Simulation summary

Compound & Space group & System & Theory & Remark & Result \\
\hline
(110)-oriented Se4 Ta1 surface & P4/mcc & film 8.3 angstroms in thickness & GAM & doubtful: it includes the strain energy of another functional's geometry & specific surface energy -0.1 J/m² \\
Cu2HgGeSTe3 & Cm & (010) surface, 4.2 Å film & r2SCAN meta-GGA & - & mean distance to the closest neighbouring atom 2.394 Å; slab thickness between the outermost nuclei 4.289 Å; minimum distance between any two atoms 2.212 Å \\
In2 N1 Ti6 & P-3m1 & - & HISS & - & N(E) within ~0.4 eV of EF 0.701 states/eV per atom \\
Zr7Te & Fm-3m & Cl substituting for Te, 1 in 4 & PET-MAD-S 1.6 (machine-learned potential) & - & substitutional energy 0.9 eV \\
CuGe2P3 & Imm2 & (100) surface, 7.6 Å film & r2SCAN+rVV10 & - & N(E) within ~0.2 eV of EF 0.149 states/eV per atom \\
Al2 B1 Fe6 & P-62m & - & MACE-MPA-0 (machine-learned potential) & - & atomic volume 11 Å³/atom \\
ordered Al0.25In0.75Br3 & C2 & - & PBEsol+D3 & - & computed band-gap energy 2.6 eV \\
Heusler HfPd2Sn & - & - & r2SCAN meta-GGA & - & N(E) within ~0.2 eV of EF 0.373 states/eV per atom; average electron speed at the Fermi level 5.604 10⁵ m/s \\